DFT results

KBPO<sub>4</sub>F [#9], neutral V<sub>F</sub>, periodic cell with 48 atoms / PBEsol+D3(BJ) / net spin moment of the cell: 1 μB / largest spin moment on one atom: 0.655 μB
SrBiFeTiO<sub>6</sub> [#146], N<sub>O</sub> (next to 1 Fe and 1 Ti), 1 of 24 replaced / r2SCAN (remark: not the ground state) / net spin moment of the cell: 19 μB / largest spin moment on one atom: 4.003 μB
La<sub>2</sub>MoO<sub>6</sub> [#142], Na<sub>Mo</sub>, 1 of 4 replaced / r2SCAN / net spin moment of the cell: 5 μB / largest spin moment on one atom: 0.877 μB
Rb3FeO3 [C2/m], Ni substituting for Fe, 1 in 4 / r2SCAN / net spin moment of the cell: 2 μB / largest spin moment on one atom: 3.683 μB